DFT results

Q: What does LAK on r2SCAN geometries give for AlN (space group P63mc) with 1.39% S occupancy of the N sites (6.7×10²⁰ S atoms per cm³) (q = 0 dopants in a periodic supercell, undoped-host r2SCAN lattice parameters, site symmetry C<sub>s</sub>, scalar-relativistic) (remark: not checked against measurements; one dopant per cell can't show mixed charge states)?
A: The number of free carriers per dopant in the host's bands is 0.00.

Q: What does TASK on r2SCAN geometries give for β-Ga<sub>2</sub>O<sub>3</sub>:V (C2/m, [V] = 6.3×10²⁰ cm⁻³, on 1.67% of Ga sites) (uncharged dopants in a regular array, each next to 6 oxygen atoms, r2SCAN lattice as before doping, SOC ignored) (remark: not checked against measurements; one dopant per cell can't show mixed charge states)?
A: The number of free carriers per dopant in the host's bands is 0.00.

Q: What does TASK on r2SCAN geometries give for rutile GeO<sub>2</sub> (P42/mnm) with a 6.25% Nb fraction on the Ge sublattice (2.2×10²¹ cm⁻³) (non-SOC calculation, ordered array of neutral impurities, host at its undoped r2SCAN lattice constants) (remark: not checked against measurements; one dopant per cell can't show mixed charge states)?
A: The number of free carriers per dopant in the host's bands is 0.00.

Q: What does TASK on r2SCAN+rVV10 geometries give for 2H-MoTe<sub>2</sub>:S (P63/mmc, 6.25% Te-site substitution, [S] = 1.6×10²¹ cm⁻³) (bulk layered material, ordered neutral dopants, lattice constants fixed at pristine r2SCAN+rVV10 values, SOC neglected) (remark: not checked against measurements)?
A: The number of free carriers per dopant in the host's bands is 0.00.

Task: estimate the r²SCAN result for Tl-doped InAs (F-43m, 2.8×10²⁰ cm⁻³, 1.56% of In sites substituted) (periodic doping, neutral charge state, lattice vectors held at pristine r2SCAN+rVV10 values, SOC off) (remark: not checked against measurements).
Answer: number of free carriers per dopant in the host's bands 0.00

Q: What does TASK on r2SCAN geometries give for 4H-SiC (space group P6₃mc) in which Tl replaces 6.25% of the C atoms (3.0×10²¹ cm⁻³) (neutral impurity under periodic boundary conditions, hexagonal-layer site surrounded by 4 Si, site-symmetry group 3m, cell held at the undoped r2SCAN lattice, without spin-orbit coupling) (remark: not checked against measurements; the structure may be peculiar to so small a cell; another form is close in energy, and other methods may prefer it; one dopant per cell can't show mixed charge states)?
A: The number of free carriers per dopant in the host's bands is 0.00.